[r2SCAN] Sn₃PbS₄ (space group Pm3̄m): formation energy from the elements = -0.47 eV atom⁻¹
[GFN1-xTB (tight binding)] Ga4InAs5 (space group I-4): volume per atom = 24.2 A^3/atom
[PBE+D3(BJ)] 4H-lead iodide (space group P6₃mc), isolated sheet, 1 layer thick: CBM depth below vacuum = 3.74 eV
[rVV10] W2Mo3S3Se7 (space group Cm), sheet, 1 layer: cleaving energy = 0.45 J/m^2
[PBEsol] thortveitite-type cadmium pyroarsenate(110), 5.5 Å slab: ionization potential = 7.50 eV
[PET-OMat-S (machine-learned potential)] GeSi₂N₄ (space group Cc): volume per atom = 10.4 A^3/atom
[rSCAN] hawleyite (cadmium sulfide), (110)-oriented surface, 8.4 Å slab: ionization potential = 6.34 eV; vs observed: CdS (phase not stated): ionisation energy = 6.7 eV (single crystal, (110) face, 1x1 surface)
[rev-vdW-DF2] ordered W₀.₅Mo₀.₅S₀.₅Te₁.₅ (space group P3m1), substitutional Ta on the Mo site, on 1 of 4 sublattice sites (remark: doubtful: the moment doesn't fit the electron count, so bands are partly filled on this k-mesh): total magnetic moment per cell = 0.585 μB, maximum spin magnetic moment on a single atom = 0.090 μB